Computed values

r2SCAN predicts that a Zn atom (bonded to 4 O; 3.77 Å from the defect) at an O vacancy (charge +2; the missing O was bonded to 1 In and 3 Zn; nearest metals Zn at 1.7 Å, In at 2.0 Å, Zn at 2.6 Å, Zn at 3.1 Å and Zn at 3.2 Å) in amorphous In-Zn mixed oxide with a molar In-to-Zn ratio of 1:3 (remark: not checked against measurements; a learned potential made the glass; without the cell's charged background, about 0.2 eV higher per unit of positive charge; with the core hole its sign may differ) has an initial-state Zn 1s binding-energy shift (relative to its element's mean in the defect-free film) of 0.25 eV and an initial-state Zn 1s binding-energy shift (relative to the same atom without the defect) of 0.23 eV.
r2SCAN predicts that a Zn atom (bonded to 3 O; to 4 O without the defect; 2.28 Å from the defect) at an O vacancy (charge +2; the missing O was bonded to 2 Ga and 1 Zn; nearest metals Ga at 2.2 Å, Zn at 2.3 Å, Ga at 2.6 Å, Zn at 3.0 Å and Ga at 3.3 Å) in low-density a-InGaZnO4 model with ρ = 5.24 g·cm⁻³ (remark: not checked against measurements; a learned potential made the glass; the structure isn't a minimum in HSE06; includes a lasting rearrangement of the glass; without the cell's charged background, about 0.2 eV higher per unit of positive charge; with the core hole its sign may differ) has an initial-state Zn 1s binding-energy shift (relative to its element's mean in the defect-free film) of 0.10 eV and an initial-state Zn 1s binding-energy shift (relative to the same atom without the defect) of -0.03 eV.
r2SCAN predicts that a Zn atom (neighbours O at 1.91, 1.96, 1.97 and 2.04 Å; nearest metal In at 2.91 Å; 3.96 Å from the defect) at interstitial H (charge +1; as a hydroxyl; nearest metals In at 2.3 Å, Zn at 2.5 Å, In at 2.6 Å, In at 2.6 Å and In at 2.9 Å) in amorphous In-Zn mixed oxide with a molar In-to-Zn ratio of 1:1 (remark: not checked against measurements; a learned potential made the glass; without the cell's charged background, about 0.2 eV higher per unit of positive charge; with the core hole its sign may differ) has an initial-state Zn 1s binding-energy shift (relative to its element's mean in the defect-free film) of 0.02 eV and an initial-state Zn 1s binding-energy shift (relative to the same atom without the defect) of 0.28 eV.
r2SCAN gives a Zn atom (bonded to 4 O; 3.37 Å from the defect) at interstitial H (charge -1; as H on metal; nearest metals Zn at 1.8 Å, In at 1.9 Å, Zn at 2.4 Å, In at 3.3 Å and Zn at 3.4 Å) in amorphous phase of In-Ga-Zn-O with 2:1:2 cation stoichiometry (remark: not checked against measurements; a learned potential made the glass; usually not the lowest form at this charge; without the cell's charged background, about 0.2 eV higher per unit of positive charge; with the core hole its sign may differ) an initial-state Zn 1s binding-energy shift (relative to its element's mean in the defect-free film) of 0.11 eV and an initial-state Zn 1s binding-energy shift (relative to the same atom without the defect) of 0.02 eV.